Simulation summary

Within r2SCAN, the Ta-Pd-Cu compound TaPd14Cu in P4/mmm, #123 is found to have a ρλ along the worst axis of 13.9 ×10⁻¹⁶ Ω m².

BaMo3(BO3)4 in C2, #5 was studied in r²SCAN+U, where its a-axis electron effective mass equals 2.5 m0 and its me* along b equals 3.8 m0.

the iron zirconium selenide FeZr4Se8 in C2/m, #12 was studied in r2SCAN, where its net spin moment equals 0.0 μ_B/atom.

RbCrMo2O8 in P-3m1 was studied in r²SCAN+U shifted to the HSE06 gap, where its photon energy at which the direct absorption coefficient reaches 1 μm⁻¹ equals 4.46 eV, its calculated absorption onset energy minus bandgap equals 0.27 eV, its photon energy at which the direct absorption coefficient reaches 10 μm⁻¹ equals 4.58 eV, its direct absorption coefficient at 589 nm equals 0.00 per μm and its ideal solar cell efficiency η (thickness L = 0.5 μm, direct absorption) equals 0.0 %.

C12H8AgF6N6P in P-1, #2 was studied in r²SCAN+rVV10, where its elastic constant C11 equals 26.9 GPa, its elastic constant C12 equals 19.7 GPa, its elastic constant C13 equals 12.6 GPa, its elastic constant C22 equals 27.4 GPa, its elastic constant C23 equals 10.1 GPa and its elastic constant C33 equals 23.9 GPa.

V2Br5Cl in P1, #1 was studied in r²SCAN+U+rVV10, where its V–Cl nearest-neighbor distance equals 2.36 Å and its V–Br nearest-neighbor distance equals 2.50 Å.

the Ba-Ca-Pt compound BaCa2Pt in Cmcm, #63 was studied in r2SCAN, where its Ca–Pt nearest-neighbor distance equals 3.01 Å and its Ba–Pt nearest-neighbor distance equals 3.19 Å.

the lanthanum iridium selenide La6IrSe5 in C2/m, #12 was studied in r²SCAN+rVV10, where its La–Ir nearest-neighbor distance equals 2.90 Å and its La–Se nearest-neighbor distance equals 3.04 Å.

TaNb2Te6 in Cm was studied in r²SCAN+rVV10, where its Nb–Te nearest-neighbor distance equals 2.67 Å and its Ta–Te nearest-neighbor distance equals 2.67 Å.

Within r²SCAN+rVV10, La5Sn2NTe in P4/mmm, #123 (remark: metallic, and in good metals electrons carry most of the heat) is found to have a bulk modulus divided by modulus of rigidity of 2.35, a compressional wave velocity of 3.91 km s⁻¹, a transverse sound velocity of 2.04 km s⁻¹, an average sound speed v_avg of 2.28 km s⁻¹, a Debye characteristic temperature of 215 K and a κ_min of 0.45 W/mK.

Within r2SCAN, the rubidium lead neptunium oxide Rb3PbNp2O9 in P-3m1, #164 is found to have an electron effective mass m* of 11.00 m0.

Within r²SCAN+U, BaCr(PO4)2 in C2/m is found to have an a-axis electron effective mass of 0.51 m0, a me* along b of 4.7 m0 and an effective mass of electrons along the ab-plane normal of 44 m0.